Calculated properties

At the r2SCAN level, Na2Ti4Nb5N11 in P-6m2 shows a magnetic moment of 0.0 μB per atom.

At the r2SCAN level, Nb11ReB12 in Pm shows a magnetic moment of 0.0 μB per atom.

At the r2SCAN+rVV10 level, Rb2Ge2SiO7 in Cc shows a magnetic moment of 0.0 μB per atom.

According to r2SCAN, barium iridium tantalum oxide (Ba2IrTaO6) in Fm-3m has a magnetic moment of 0.0 μB per atom.

At the r2SCAN+rVV10 level, intermetallic Ta11Pd20Hg8 in Pmmn shows a magnetic moment of 0.0 μB per atom.

At the r2SCAN level, scandium magnesium nitride (Sc3MgN) in Pm-3m shows a magnetic moment of 0.0 μB per atom.

According to r2SCAN+rVV10, ThTeF2 in P4/nmm has a magnetic moment of 0.0 μB per atom.

According to PBEsol, In2HgGeP4 in P-42m has a magnetic moment of 0.0 μB per atom.

At the r2SCAN level, manganese rhodium boride (MnRh2B) in Pnma shows a magnetic moment of 0.0 μB per atom.

According to r2SCAN, MAX-phase GaZr2C has a magnetic moment of 0.0 μB per atom.

At the PBEsol level, Mo2BC in Cmcm shows a magnetic moment of 0.0 μB per atom.

At the r2SCAN+rVV10 level, Bi12GeO20 in I23 shows a magnetic moment of 0.0 μB per atom.

At the r2SCAN level, barium copper phosphide (BaCuP) in P63/mmc shows a magnetic moment of 0.0 μB per atom.

At the revTPSS level, strontium zinc silicide (SrZnSi) in P-6m2 shows a magnetic moment of 0.0 μB per atom.

At the PBEsol level, BeGaAlO4 in Pnma shows a magnetic moment of 0.0 μB per atom.

According to r2SCAN, nickel platinum phosphide (NiPtP6) in C2/m has a magnetic moment of 0.0 μB per atom.

At the r2SCAN level, CaC2-type YC2 shows a magnetic moment of 0.0 μB per atom.

According to r2SCAN+U, Al2NiGeO6 in P-3m1 has a magnetic moment of 0.0 μB per atom.

At the r2SCAN level, thallium barium indium oxide (TlBa4In3O10) in Pma2 shows a magnetic moment of 0.0 μB per atom.

At the r2SCAN level, intermetallic Ra3LaPd4 in P21/m shows a magnetic moment of 0.0 μB per atom.

According to r2SCAN, intermetallic W2NiPt3 in Cm has a magnetic moment of 0.0 μB per atom.

According to r2SCAN+rVV10, kyawthuite (BiSbO4) in C2/c has a magnetic moment of 0.0 μB per atom.

According to r2SCAN+rVV10, 4H hexagonal Ag has a magnetic moment of 0.0 μB per atom.

At the r2SCAN level, K2NiF4-type RuSr2O4 (remark: the magnetic order is undecided) shows a magnetic moment of 0.3 μB per atom.

At the r2SCAN+rVV10 level, Ba6BiScB6O18 in R-3 shows a magnetic moment of 0.0 μB per atom.

At the r2SCAN level, nickel iridium osmium telluride (Ni10Ir5OsTe32) in C2/m shows a magnetic moment of 0.0 μB per atom.

At the r2SCAN+rVV10 level, RbAsS3 in Immm shows a magnetic moment of 0.0 μB per atom.

At the HSE06 level, zinc hafnium tungsten oxide (Zn16Hf15WO48) in R3 (remark: the magnetic order is undecided) shows a magnetic moment of 0.0 μB per atom.

At the r2SCAN level, Ca2TiO4 in Fd-3m shows a magnetic moment of 0.0 μB per atom.

According to r2SCAN+rVV10, calcium boride (CaB6) in Pm-3m has a magnetic moment of 0.0 μB per atom.

At the r2SCAN level, cesium palladium aluminum germanide (CsPd4AlGe2) in P4/mmm shows a magnetic moment of 0.0 μB per atom.

At the r2SCAN level, intermetallic Y2NiRu in Fm-3m (remark: the magnetic order is undecided) shows a magnetic moment of 0.1 μB per atom.